Na<sub>3</sub>BN<sub>2</sub> in P2<sub>1</sub>/c, no. 14 was studied in r2SCAN, where its average Na vibrational frequency ω<sub>av</sub> equals 194 1/cm, its average B vibrational frequency ω<sub>av</sub> equals 770 1/cm and its average N vibrational frequency ω<sub>av</sub> equals 477 1/cm. MoAlCa<sub>2</sub>O<sub>6</sub> in P2<sub>1</sub>/c, no. 14 was studied in r2SCAN+U and HSE06, where its ω<sub>LO</sub>,max equals 809 1/cm. Free carriers (electrons) in Mo<sub>2</sub>ZrO<sub>8</sub> in C2/m, no. 12 was studied in r2SCAN + spin-orbit coupling, where its thermopower S with 1e+18 carriers/cm³ at 900 K equals -719 μV/K, its thermopower S with 1e+19 carriers/cm³ at 900 K equals -522 μV/K, its thermopower S with 1e+20 carriers/cm³ at 900 K equals -327 μV/K and its thermopower S with 1e+21 carriers/cm³ at 900 K equals -157 μV/K. NaYMgWO6 in P21 (at 600 K) was studied in r2SCAN, where its κ<sub>L</sub> along a in a single 100 nm grain equals 2.2 W/(m K), its κ<sub>L</sub> along b in a single 100 nm grain equals 2.3 W/(m K) and its single-grain lattice thermal conductivity κ<sub>l</sub> (c axis, 100 nm grain) equals 1.9 W/(m K). Bi<sub>2</sub>S<sub>3</sub> in R-3m, no. 166 was studied in r2SCAN + spin-orbit coupling (remark: The undoped crystal's own electrons and holes change the coefficient by 10 μV/K or more up to 10¹⁹ per cm³ at 600 K and up to 10²⁰ at 900 K, and the second set's often at heavier doping and lower temperature too. Those values, of which some even have their sign reversed, hang on the gap, and on giving electrons and holes the same relaxation time. r2SCAN usually makes a gap too narrow. HSE06 gives these bands a gap of 0.61 eV), where its Seebeck coefficient S<sub>a</sub> of the undoped material at 300 K equals -379 μV/K, its Seebeck coefficient S<sub>a</sub> of the undoped material at 600 K equals -202 μV/K, its Seebeck coefficient S<sub>a</sub> of the undoped material at 900 K equals -144 μV/K, its Seebeck coefficient S<sub>c</sub> of the undoped material at 300 K equals 114 μV/K, its Seebeck coefficient S<sub>c</sub> of the undoped material at 600 K equals 302 μV/K and its Seebeck coefficient S<sub>c</sub> of the undoped material at 900 K equals 368 μV/K. Within r2SCAN, MgIn2O4 in P4122 (at 300 K) is found to have a phononic part of the thermal conductivity of 15 W/(m K), a lattice contribution to thermal conductivity in the isotopically pure limit of 15 W/(m K), a lattice thermal conductivity at a grain size of 100 nm of 5.5 W/(m K), a thermal diffusivity α (lattice only) of 5.7 mm²/s, a C<sub>V</sub> of 2.58 MJ/(m³ K) and a heat-capacity-weighted mean anharmonic linewidth relative to frequency (%) of 1.2. Free carriers (electrons) in LaB<sub>2</sub>O<sub>4</sub>Cl in P-1, no. 2 was studied in r2SCAN + spin-orbit coupling (remark: The electrons are so heavy that they may hop rather than move in bands, which the calculation assumes), where its thermopower S with 1e+18 carriers/cm³ at 600 K equals -921 μV/K, its thermopower S with 1e+19 carriers/cm³ at 600 K equals -722 μV/K, its thermopower S with 1e+20 carriers/cm³ at 600 K equals -524 μV/K and its thermopower S with 1e+21 carriers/cm³ at 600 K equals -325 μV/K. Nb<sub>3</sub>SnS<sub>6</sub> in P6<sub>3</sub>22, no. 182 was studied in r2SCAN, where its critical temperature for superconductivity with Coulomb parameter μ* = 0.10 equals 0.65 K and its critical temperature for superconductivity with Coulomb parameter μ* = 0.16 equals 0.00 K. CdC2H3PO3·H2O in Pmn21 was studied in r2SCAN+rVV10 and r2SCAN, where its maximum energy harvesting figure of merit equals 6.1 GPa. Within r2SCAN, Al<sub>2</sub>La<sub>2</sub>GeS<sub>8</sub> in Cmc2<sub>1</sub>, no. 36 is found to have a position of the strongest Raman peak of 340 1/cm, a percent area of the most intense Raman band of 25, a Raman scattering efficiency S of the strongest mode of 800 ×10⁻⁹ per cm per sr, a total Raman efficiency S<sub>tot</sub> of 3200 ×10⁻⁹ per cm per sr and a mean optical dielectric constant of 5.93. BaIn2O4 in P21/m was studied in r2SCAN, where its percentage change in lattice constant a for a volume change of 1% equals 0.27, its Δb/b (%) per 1% ΔV/V equals 0.39 and its linear strain along c (%) per 1% increase in volume equals 0.34. Within PBEsol on HSE06 bands + spin-orbit coupling, hole-type charge carriers in Zr<sub>3</sub>HfO<sub>8</sub> in I-42m, no. 121 (remark: At their thermal speed the carriers would travel less than 0.5 nm between collisions, so transport in bands, which the calculation assumes, doesn't hold) is found to have a DOS effective mass including valley degeneracy at 300 K of 6.9 m_0, an effective DOS N<sub>eff</sub> (T = 300 K) of 45 ×10¹⁹ per cm³, a modelled thermopower at 300 K for a carrier density of 1 × 10¹⁸ cm⁻³ of 720 μV/K, a modeled maximum power factor at 300 K of 13 μW/(cm K²), a high-frequency dielectric constant of 4.70 and an energy of the highest-frequency phonon mode of 94 meV.